Computed values

## Ni2ZnGa (P4/mmm)
r2SCAN meta-GGA results
Ga 4p PDOS per atom integrated over occupied states: 2.8
barycentre of the filled part of the Ga 4p band referenced to the Fermi energy: -4.53 eV

## eta-W3Co3C
r2SCAN meta-GGA results
W 5d PDOS per atom integrated over occupied states: 5.0
barycentre of the filled part of the W 5d band referenced to the Fermi energy: -3.33 eV
Co 3d PDOS per atom integrated over occupied states: 7.7
barycentre of the filled part of the Co 3d band referenced to the Fermi energy: -2.79 eV
C 2p PDOS per atom integrated over occupied states: 3.3
barycentre of the filled part of the C 2p band referenced to the Fermi energy: -5.55 eV

## Sc5Cu4Au (P4/mmm)
r2SCAN meta-GGA results
DOS at EF: 0.62 per eV per atom

## CaAg3Ga2 (P6/mmm)
r2SCAN meta-GGA results
ε2^inter(0.5 eV): 64
ε2^inter(0.75 eV): 65
ε2^inter(1 eV): 44
ε2^inter(1.25 eV): 21
ε2^inter(1.5 eV): 17
ε2^inter(2 eV): 15

## V2Mn3Ga (Cmmm)
r2SCAN meta-GGA results
average Bader volume of V: 11.9 Å³
average Bader volume of Mn: 14.1 Å³
average Bader volume of Ga: 15.8 Å³

## Sc2ZrCo (P4/mmm)
r2SCAN meta-GGA results
L* value: 78
CIELAB a*: -3
CIELAB b*: 3
C*ab: 5

## NiP (Cmc21)
r2SCAN meta-GGA results
elastic constant C11: 251 GPa
elastic constant C12: 144 GPa
elastic constant C13: 115 GPa
elastic constant C22: 285 GPa
elastic constant C23: 114 GPa
elastic constant C33: 277 GPa

## CaEuPBr (R3m)
r²SCAN+U results
mean local plus induced spin moment per Eu atom: 6.98 μB